According to DD-RSH-CAM, $\mathrm{W_{i}}$ in LiNbO3-type LiTaO$_{3}$ (remark: a lower state may be missing; a further charge may be stable; this method missed its lab check) has a lowest stable charge state q of 0.00 e.
At the HSE06 level, Ce on Y's site in cubic Y2O3 (Ia-3) (on the 8a site with 6 O neighbours at a mean 2.28 Å) (remark: the carriers may be the host's own; a charge may not be stable; not checked against measurements) shows a lowest stable charge state q of -1 e.
At the HSE06 level, F on O's site in monoclinic HfO2 (P21/c) (on the 4e site with 3 Hf + 1 O neighbours at a mean 2.19 Å) (remark: a charge may not be stable; this method missed its lab check) shows a lowest stable charge state q of -1 e.
According to HSE06, $\mathrm{Ni_{Ge}}$ in Ge (remark: a further charge may be stable; a charge may not be stable; this method missed its lab check) has a lowest stable charge state q of -2 e.
According to DD-RSH-CAM, $\mathrm{Sr_{W}}$ in tungstenite (WS$_{2}$) (No. 194) (remark: a further charge may be stable; a lower state may be missing) has a lowest stable charge state q of -2 e.
At the r²SCAN with HSE06 band edges level, $\mathrm{B_{i}}$ in AlN (remark: a lower state may be missing; a charge may not be stable) shows a lowest stable charge state q of -3 e.
According to HSE06, Si on Cu's site in Cu2O (Pn-3m) (remark: a further charge may be stable) has a lowest stable charge state q of 0.00 e.
According to r²SCAN with HSE06 band edges, interstitial F in YAl3N4 (Cm) (an ordered alloy) (remark: a lower state may be missing; a further charge may be stable) has a lowest stable charge state q of -1 e.
According to HSE06, interstitial N in GeAsSe (Pnna) (remark: a lower state may be missing; a further charge may be stable; this method missed its lab check) has a lowest stable charge state q of -1 e.
According to HSE06, Mg on Al's site in alpha-AlF3 (R-3c) (remark: a lower state may be missing; a further charge may be stable; not checked against measurements) has a lowest stable charge state q of -1 e.
According to r²SCAN with HSE06 band edges, $\mathrm{Re_{Ga}}$ in beta-Ga$_{2}$O$_{3}$ (No. 12) (4i Wyckoff site, 6 O neighbours, mean distance 2.00 Å) (remark: a further charge may be stable) has a lowest stable charge state q of 0.00 e.
At the HSE06 level, $\mathrm{Ni_{i}}$ in wurtzite CdSe (No. 186) (remark: a lower state may be missing; a further charge may be stable; this method missed its lab check) shows a lowest stable charge state q of 0.00 e.